DFT results

Within EAM (force field), cubic Co2ZrMg (Fm-3m) (remark: without LO-TO splitting) is found to have a highest Γ-point phonon frequency of 354 1/cm.
Within rMS-RPBEl, orthorhombic AgAu2Y3Cd2Mg (Amm2) is found to have a density of states within about 0.4 eV of the Fermi energy of 0.667 states/eV per atom and an enthalpy of mixing ΔH_mix from the P-62m end members Mg3Y3Au2Ag and Cd3Y3Au2Ag of -11.30 meV per atom.
Within DFT (PBEsol), tetragonal Hf4SiP (P4/mcc) (remark: without LO-TO splitting) is found to have a highest Γ-point phonon frequency of 355 1/cm.
Within SevenNet-l3i5 (machine-learned potential), monoclinic FeY8Sb3TeSe3 (C2/m) is found to have an enthalpy of formation of -1.22 eV atom⁻¹.
Within HSEsol, the (001) surface plane of monoclinic BiAuCaSe3 (P21/m) (9.5 Å film) is found to have a calculated lowest direct band-gap energy E_dir of 1.236 eV.
The neutral Rb_i defect in cubic CoRb3H6 (Fm-3m) (40-atom cell) was studied in LMBJ, where its calculated maximum bandgap in the neighbourhood of the Fermi energy equals 3.526 eV and its calculated electronic gap between occupied and empty levels equals 0.000 eV.
CaPtAl (P-62m) was studied in PET-OMat-S (machine-learned potential), where its enthalpy of formation equals -0.92 eV atom⁻¹.
The (10-10) surface plane of hexagonal Ag5Au (P-62m) (4.3 Å film) was studied in r2SCAN meta-GGA, where its E_surf equals 1.05 J m-2.
Within HSE06 hybrid DFT, Ni2AuSn2 (P3m1) is found to have a density of states within about 0.4 eV of the Fermi energy of 0.284 states/eV per atom.
Within DFT (PBEsol), the (010) surface plane of monoclinic Pb3SSe2 (C2/c) (12.8 Å film) is found to have an E_surf of 0.40 J m-2.
Within r2SCAN+D3(BJ)-ATM, monoclinic CdMgSeTe (Cc) is found to have an effective mass of electrons of 0.17 m0.
The (11-20) surface plane of rhombohedral SnGe3S2Se2 (R3m) (7.8 Å film) was studied in HSE06 hybrid DFT, where its calculated lowest direct band-gap energy E_dir equals 1.342 eV.
A (100)-oriented film of Sc3SiSe (about 15 Å thick (on the ordered crystal's own axes), with Ga for the outermost Sc) was studied in HISS, where its calculated energy gap equals 0.00 eV.
tetragonal Ni8B3C (P422) was studied in r2SCAN meta-GGA, where its density of states within about 0.4 eV of the Fermi energy equals 0.596 states/eV per atom.
Within r2SCAN meta-GGA, Te substituting for Sn in stannite Cu2CdSnS4 (I-42m) (1 in 4) is found to have a lattice parameter a of 5.582 Å, a cell length c of 11.01 Å, a mean dopant-site bond length (CN = 4) of 2.606 Å and a relative change in mean atomic volume of 1.183 %.
The Ge_Al defect in tetragonal Al4Zn3Ba (P4/mmm) (1 in 16) was studied in r2SCAN meta-GGA, where its lattice parameter a equals 4.393 Å, its cell length c equals 8.396 Å, its mean dopant-site bond length (CN = 9) equals 2.888 Å and its relative change in mean atomic volume equals 0.214 %.
Within DFT (PBEsol), a neutral Cu-on-Pt antisite in WPt4Cu3 (C2/m) (32-atom cell, from the pure elements) (remark: doubtful: it relaxed to a cell whose proportions differ from the given one's by over 8%) is found to have an E_form of 0.71 eV.
Y2Cu2GeSn (P3m1) was studied in r2SCAN meta-GGA, where its enthalpy of formation equals -0.70 eV atom⁻¹.
The neutral Si_As defect in hexagonal Rh6SrSiAs3 (P-6m2) (33-atom cell) was studied in DFT (PBEsol), where its density of states within about 0.4 eV of the Fermi energy equals 0.431 states/eV per atom.
The Pt_Ir defect in Cu3Au-type Ir3V (1 in 24) was studied in mTASK, where its density of states within about 0.4 eV of the Fermi energy equals 0.515 states/eV per atom.
Within optB88-vdW, a sheet of NbWSSe3 (Pmn21) (4 layers) is found to have a density of states within about 0.2 eV of the Fermi energy of 0.459 states/eV per atom.
orthorhombic Mg2HgSnS3Te (Imm2) was studied in HSE06 hybrid DFT (remark: doubtful: it includes the strain energy of another functional's geometry), where its enthalpy of formation equals -0.72 eV atom⁻¹.
The (010) surface plane of monoclinic TaSiC2 (Cm) (6.5 Å film) was studied in SOGGA (remark: doubtful: it includes the strain energy of another functional's geometry), where its E_surf equals 2.16 J m-2.
Within r2SCAN meta-GGA, the Cu_Fe defect in orthorhombic SnNiFeO4 (Imma) (1 in 4) is found to have a spin polarisation of the electronic states near the Fermi level of -61.98 %, a total magnetic moment per cell of 5.012 Bohr magnetons and a largest atomic spin magnetic moment of 3.564 Bohr magnetons.
Within DFT (PBEsol), tetragonal MgLiFrTe2 (I-4m2) is found to have a calculated energy gap of 2.27 eV.
The (100) surface plane of tetragonal PtZr2Ge2 (P4/mbm) (6.5 Å film) was studied in r2SCAN meta-GGA, where its E_surf equals 1.60 J m-2.
Within sX-LDA, Co substituting for Cu in SrCu2O3 (Cmmm) (8.33% Co) is found to have a total magnetic moment per cell of 14 Bohr magnetons and a largest atomic spin magnetic moment of 2.801 Bohr magnetons.
Within DFT-LDA, Pt substituting for Au (site 2 of 2) in CsAuF4 (C2/m) (1 in 4) is found to have a total magnetic moment per cell of 1 Bohr magnetons and a largest atomic spin magnetic moment of 0.646 Bohr magnetons.
Within HSE06 hybrid DFT, Nb substituting for Sc (3-fold site) in Sc3C2Sb (P63/mmc) (1 in 18) (remark: doubtful: the cells may differ in a second way, such as a distortion that only some of them made, so their differences needn't come from the stated change) is found to have a density of states within about 0.4 eV of the Fermi energy of 0.253 states/eV per atom.
Within r2SCAN+SOC, the (100) surface of LaAu2Ag2 (I4/mmm) (6.0 Å film) is found to have a work function φ of 3.54 eV.
Within MACE-MPA-0 (machine-learned potential), a neutral In-on-Ti antisite (next to 2 Hf, 4 In and 6 Ti) in Hf2Ti4In3 (C2/m) (27-atom cell, from the pure elements) is found to have an E_form of 0.11 eV.
Within r2SCAN+D3(BJ)-ATM, the neutral Zr_In defect in trigonal InZr3CN (P-3m1) (36-atom cell, from the pure elements) is found to have an E_form of 1.26 eV.